DFT results

r²SCAN+rVV10 gives C12H28N4O2P2 [P-1] a gap slope with pressure of -97.8 meV/GPa, a calculated gap slope with log volume of 1.00 eV, a calculated least direct gap slope with log volume of 0.45 eV and a hydrostatic bulk modulus of 10.3 GPa.

DFT-r2SCAN predicts that O5 Pb3 Ti1 [P2_1, monoclinic] has a gap slope with pressure of -30.4 meV/GPa, a calculated gap slope with log volume of 0.75 eV, a calculated least direct gap slope with log volume of 0.08 eV and a hydrostatic bulk modulus of 24.7 GPa.

r²SCAN+rVV10 gives Ga2 H2 O9 S1 Te1 [P2_1/m, monoclinic] a gap slope with pressure of 92.2 meV/GPa, a calculated gap slope with log volume of -4.80 eV, a calculated least direct gap slope with log volume of -4.69 eV and a hydrostatic bulk modulus of 52.1 GPa.

r²SCAN+rVV10 predicts that GeAsTe [Pnna] has a gap slope with pressure of -281 meV/GPa, a calculated gap slope with log volume of 4.55 eV, a calculated least direct gap slope with log volume of 6.02 eV and a hydrostatic bulk modulus of 16.2 GPa.

r²SCAN+rVV10 gives Ca3PbI8 [R-3m] a gap slope with pressure of -85.3 meV/GPa, a calculated gap slope with log volume of 1.16 eV, a calculated least direct gap slope with log volume of 0.69 eV and a hydrostatic bulk modulus of 13.6 GPa.

r²SCAN+U gives trirutile cobalt tantalate a gap slope with pressure of -8.9 meV/GPa, a calculated gap slope with log volume of 1.83 eV, a calculated least direct gap slope with log volume of 1.10 eV, a log moment slope with log volume of 0.07 and a hydrostatic bulk modulus of 206 GPa.

r²SCAN+rVV10 predicts that Ag2 Hg1 S3 Se1 Sn1 [Cm, monoclinic] has a gap slope with pressure of 47.8 meV/GPa, a calculated gap slope with log volume of -2.40 eV, a calculated least direct gap slope with log volume of -2.40 eV and a hydrostatic bulk modulus of 50.2 GPa.

r²SCAN+rVV10 predicts that C16H20Mo6N6O22Zn [P-1] has a gap slope with pressure of -137 meV/GPa, a calculated gap slope with log volume of 3.69 eV, a calculated least direct gap slope with log volume of 3.72 eV and a hydrostatic bulk modulus of 27.0 GPa.

r²SCAN+rVV10 gives Ca2HfSe4 [Pbam] a gap slope with pressure of -52.1 meV/GPa, a calculated gap slope with log volume of 2.88 eV, a calculated least direct gap slope with log volume of 2.88 eV and a hydrostatic bulk modulus of 55.2 GPa.

r²SCAN+U gives LiFe(SO4)(OH) [P21/c] a gap slope with pressure of -1.4 meV/GPa, a calculated gap slope with log volume of 0.07 eV, a calculated least direct gap slope with log volume of 0.09 eV, a log moment slope with log volume of 0.04 and a hydrostatic bulk modulus of 51.1 GPa.

r²SCAN+rVV10 predicts that RaIF [P4/nmm] has a gap slope with pressure of -79.2 meV/GPa, a calculated gap slope with log volume of 2.72 eV, a calculated least direct gap slope with log volume of 2.72 eV and a hydrostatic bulk modulus of 34.4 GPa.

DFT-r2SCAN gives Li1 Na1 Se1 [Pnma, orthorhombic] a gap slope with pressure of 133 meV/GPa, a calculated gap slope with log volume of -4.42 eV, a calculated least direct gap slope with log volume of -4.42 eV and a hydrostatic bulk modulus of 33.2 GPa.

DFT-r2SCAN gives O9 P2 Pb4 [P2_1/c, monoclinic] a gap slope with pressure of 7.7 meV/GPa, a calculated gap slope with log volume of -0.25 eV and a hydrostatic bulk modulus of 32.2 GPa.

r²SCAN+rVV10 predicts that C11H9NO4 [P2_1, monoclinic] has a gap slope with pressure of -59.9 meV/GPa, a calculated gap slope with log volume of 0.82 eV, a calculated least direct gap slope with log volume of 0.83 eV and a hydrostatic bulk modulus of 13.7 GPa.

DFT-r2SCAN predicts that Hf1 Na3 S8 Y3 [R-3m, rhombohedral] has a gap slope with pressure of -39.0 meV/GPa, a calculated gap slope with log volume of 1.62 eV, a calculated least direct gap slope with log volume of 1.62 eV and a hydrostatic bulk modulus of 41.4 GPa.

r²SCAN+U predicts that Mo1 O24 P6 Ta3 [R3, rhombohedral] has a gap slope with pressure of 20.0 meV/GPa, a calculated gap slope with log volume of -1.25 eV, a calculated least direct gap slope with log volume of -1.20 eV, a log moment slope with log volume of -0.02 and a hydrostatic bulk modulus of 62.6 GPa.

DFT-r2SCAN gives Ga5 La3 Nb1 O14 [C2, monoclinic] a gap slope with pressure of 21.7 meV/GPa, a calculated gap slope with log volume of -2.85 eV, a calculated least direct gap slope with log volume of -3.65 eV and a hydrostatic bulk modulus of 131 GPa.

r²SCAN+U gives Cr1 Mo1 O4 [Cmmm, orthorhombic] a gap slope with pressure of -10.6 meV/GPa, a calculated gap slope with log volume of 2.52 eV, a calculated least direct gap slope with log volume of 2.39 eV, a log moment slope with log volume of 0.28 and a hydrostatic bulk modulus of 238 GPa.

r²SCAN+rVV10 predicts that C10H11BrN4 [P-1, triclinic] has a gap slope with pressure of -114 meV/GPa, a calculated gap slope with log volume of 1.37 eV, a calculated least direct gap slope with log volume of 1.07 eV and a hydrostatic bulk modulus of 12.0 GPa.

DFT-r2SCAN predicts that O6 Rh1 Sn1 Sr2 [P2_1/c, monoclinic] has a gap slope with pressure of -1.9 meV/GPa, a calculated gap slope with log volume of 0.32 eV, a calculated least direct gap slope with log volume of 0.58 eV, a log moment slope with log volume of 0.42 and a hydrostatic bulk modulus of 167 GPa.

Measurements on CsPbCl3 (Pm-3m) find a bulk modulus of 20.5 GPa (cubic perovskite, single crystal, 323 K, adiabatic, Hill average from single-crystal elastic constants, ultrasonic pulse). r²SCAN+rVV10 predicts that α-cesium lead trichloride has a gap slope with pressure of -176 meV/GPa, a calculated gap slope with log volume of 4.70 eV, a calculated least direct gap slope with log volume of 4.70 eV and a hydrostatic bulk modulus of 26.8 GPa.

r²SCAN+U gives F6 Fe1 In1 [P-31c, trigonal] a gap slope with pressure of -18.1 meV/GPa, a calculated gap slope with log volume of 0.76 eV, a calculated least direct gap slope with log volume of 0.34 eV, a log moment slope with log volume of -0.01 and a hydrostatic bulk modulus of 41.9 GPa.

DFT-r2SCAN gives Bi3O2(PO4)2 [P-1] a gap slope with pressure of 17.7 meV/GPa, a calculated gap slope with log volume of -1.21 eV, a calculated least direct gap slope with log volume of -1.45 eV, a log moment slope with log volume of 0.34 and a hydrostatic bulk modulus of 68.3 GPa.

DFT-r2SCAN gives As1 Be2 P3 Si2 [C2, monoclinic] a gap slope with pressure of -26.1 meV/GPa, a calculated gap slope with log volume of 2.49 eV, a calculated least direct gap slope with log volume of 2.44 eV and a hydrostatic bulk modulus of 95.6 GPa.

DFT-r2SCAN predicts that Au1 Rh1 S2 [R-3m, rhombohedral] has a gap slope with pressure of -3.1 meV/GPa, a calculated gap slope with log volume of 0.33 eV, a calculated least direct gap slope with log volume of 0.26 eV and a hydrostatic bulk modulus of 107 GPa.

r²SCAN+rVV10 gives Ca3GeTe4 [Pmn21] a gap slope with pressure of -59.8 meV/GPa, a calculated gap slope with log volume of 2.30 eV, a calculated least direct gap slope with log volume of 2.30 eV and a hydrostatic bulk modulus of 38.5 GPa.

r²SCAN+rVV10 predicts that cesium hexachlororuthenate [Fm-3m, cubic] has a gap slope with pressure of -47.7 meV/GPa, a calculated gap slope with log volume of 0.77 eV, a calculated least direct gap slope with log volume of 0.76 eV, a log moment slope with log volume of 0.07 and a hydrostatic bulk modulus of 16.1 GPa.

DFT-r2SCAN gives Mg1 P2 [Cmce, orthorhombic] a gap slope with pressure of 21.0 meV/GPa, a calculated gap slope with log volume of -1.41 eV, a calculated least direct gap slope with log volume of -1.41 eV and a hydrostatic bulk modulus of 67.2 GPa.

DFT-r2SCAN predicts that Cr2TiS4 [Cm] has a gap slope with pressure of -21.8 meV/GPa, a calculated gap slope with log volume of 1.54 eV, a calculated least direct gap slope with log volume of 1.09 eV, a log moment slope with log volume of 0.66 and a hydrostatic bulk modulus of 70.5 GPa.

r²SCAN+rVV10 gives Br3 Cd1 P1 Zn2 [Pm, monoclinic] a gap slope with pressure of 10.7 meV/GPa, a calculated gap slope with log volume of -0.30 eV, a calculated least direct gap slope with log volume of -0.30 eV and a hydrostatic bulk modulus of 28.4 GPa.

r²SCAN+rVV10 gives Bi2 Cl9 K1 Rb2 [P321, trigonal] a gap slope with pressure of -103 meV/GPa, a calculated gap slope with log volume of 1.36 eV, a calculated least direct gap slope with log volume of 1.73 eV and a hydrostatic bulk modulus of 13.1 GPa.

DFT-r2SCAN gives K4OsO4 [C2/m] a gap slope with pressure of 7.1 meV/GPa, a calculated gap slope with log volume of -0.22 eV, a calculated least direct gap slope with log volume of -0.46 eV, a log moment slope with log volume of 0.08 and a hydrostatic bulk modulus of 30.7 GPa.